Compound	System	Theory	Remark	ΔE$_{B}$(Zn 2p3/2) relative to the substrate line [eV]
hydroxylated wurtzite ZnO(0001) (5.6 bridging OH/nm²)	surface Zn atom (bonded to 4 O; 1.3 Å below the adsorbate-free surface's top heavy atom; one of 2 alike) beside the adsorbed product of the step O-ZnMe* + H2O → O-Zn(OH)* + CH4 (earlier: ZnMe2 binds at O-H and loses Me as CH4), coverage 0.92 × 10¹⁴ cm⁻²	HSE06 ΔSCF on r²SCAN+rVV10 geometries	its lab check passed, but had no case like this; the slab has an unscreened polarization field; the slab's own field lowers the top's lines by roughly 0.2 eV against the substrate's; the product may have lower forms	0.39